Simulation summary

At the optB88-vdW//rev-vdW-DF2 level, the reaction W(OH)* → W* + OH* on W(110) (remark: this method puts whole depositions too far uphill) shows a reaction energy with each species adsorbed separately of 0.15 eV.
At the harmonic transition-state theory on r2SCAN+rVV10//rev-vdW-DF2 level, the surface dissociation step C₂H₄(ad) → 2 CH₂(ad) on ruthenium(10-15) (remark: the same calculation in rev-vdW-DF2 missed its lab check on barriers) shows a log10 k_fwd (s⁻¹) at 200 °C of 1.7, a log10 k_fwd (s⁻¹) at 300 °C of 3.8, a log10 k_fwd (s⁻¹) at 400 °C of 5.3, a log10 of the reverse rate coefficient in s⁻¹ per surface site at 300 °C, for unit coverages of the reacting species of 2.7 and a log10 of the reactive sticking coefficient at 300 °C of 0.0.